{"formula": "unsupported (111) nanosheet comprising 5 cationic layers of orthorhombic Pca21-ZrO2", "case": "P ∥ c, 4 HF(ads) per face, 46 Å² cell", "xc": "PBEsol on r²SCAN+rVV10 geometries", "remark": "not checked against measurements", "energy of the parent bulk crystal relative to the bulk monoclinic (P21/c) phase [meV per cation]": 52.3}
{"formula": "a free-standing (001) film of 2 cation layers cut from tetragonal (P42/nmc) HfO2", "case": "indexed on a 3.6 × 3.6 × 5.2 Å cell, in-plane lattice relaxed, with areas as cut, bare, held to its symmetry", "xc": "r²SCAN+rVV10", "remark": "not checked against measurements", "energy of the parent bulk crystal relative to the bulk monoclinic (P21/c) phase [meV per cation]": 127.8}
{"formula": "free-standing Hf0.5Zr0.5O2 slab (parent phase: monoclinic P21/c, orientation: (001), cation layers: 2)", "case": "lateral cell dimensions optimized, areas counted as cut, Hf and Zr on alternating atomic planes, nothing adsorbed", "xc": "HSE06 on r²SCAN+rVV10 geometries", "remark": "not checked against measurements", "energy of the parent bulk crystal relative to the bulk monoclinic (P21/c) phase [meV per cation]": 0.1}